Computed values

RPBE on r2SCAN geometries run on cubic AlOs in Pm-3m, molybdenum diffusion by exchange with a vacancy, at an Al lattice site with a paired Al vacancy, rich limits bounded by the pure elements or by spontaneously forming vacancies, no competing compounds included (remark: the same calculation in r2SCAN missed its lab check; diffusion in real samples may be far faster) finished: Ea for diffusion, equilibrium cv, Os-rich = 6.61 eV, Ea for diffusion, equilibrium cv, Al-rich = 7.34 eV
PBEsol on r2SCAN geometries run on WC in P-6m2, Bi migration by the vacancy mechanism, on C's site, paired with a vacancy of C, rich limits set by the pure elements or spontaneous vacancies, ignoring other compounds (remark: the same calculation in r2SCAN missed its lab check; diffusion in real samples may be far faster) finished: Ea for diffusion, equilibrium cv, W-rich = 5.96 eV, Ea for diffusion, equilibrium cv, C-rich = 6.45 eV
optB86b-vdW on r2SCAN geometries run on orthorhombic RhSi in Pnma, silicon vacancy migration, self-diffusion, lattice parameters b < a < c, rich limits from the elemental reference phases or the onset of spontaneous vacancy formation, neglecting other compounds (remark: the same calculation in r2SCAN missed its lab check; a lower path may be missing; diffusion in real samples may be far faster) finished: Ea for diffusion, equilibrium cv, Rh-rich = 2.65 eV, Ea for diffusion, equilibrium cv, Si-rich = 4.22 eV
r²SCAN run on hexagonal Re in P63/mmc, scandium diffusion by exchange with a vacancy, Re-site substitutional–vacancy pair, vacancy also on the Re site (remark: this method missed its lab check on differences between solutes) finished: activation energy of diffusion with equilibrium vacancies = 4.36 eV, activation energy of diffusion at a fixed vacancy concentration = 1.10 eV
r²SCAN run on hexagonal TaN in P-62m, scandium diffusion by exchange with a vacancy, at a Ta lattice site with a paired Ta vacancy, rich limits bounded by the pure elements or by spontaneously forming vacancies, no competing compounds included (remark: this method missed its lab check; may not be converged with the cell's size; diffusion in real samples may be far faster) finished: Ea for diffusion, equilibrium cv, Ta-rich = 7.03 eV, Ea for diffusion, equilibrium cv, N-rich = 4.33 eV